Calculated properties

Crystal & Symmetry & System & Theory & Remark & Highest Γ-point phonon frequency [1/cm] \\
\hline
Cd2SnSiAs4 & I-4 & - & DFT-r2SCAN & without LO-TO splitting & 371 \\
silicon(II) sulfide & Cmc21 & +3% isotropic strain within the (010) plane & DFT (LDA) & doubtful: the cell's symmetry or starting geometry may have kept it from a lower structure; without LO-TO splitting & 567 \\